Computed values

orthorhombic LaNi in Cmcm
functional: PBEsol
ratio of the resistivity along the least conductive direction to that along the most conductive: 2.36
phonon contribution to the resistivity at T = 300 K along the best-conducting axis: 25.58 μΩ·cm
resistivity of a square wire of width 8 nm at 300 K: 33.0 μΩ·cm

orthorhombic Mo2NiAl2B2 in Cmmm
functional: r2SCAN
mass density: 6.80 g/cc
E_compound − E_competing phases: 38 meV atom⁻¹
E_coh per atom: 5.59 eV atom⁻¹
density of states at the Fermi energy: 0.33 per eV per atom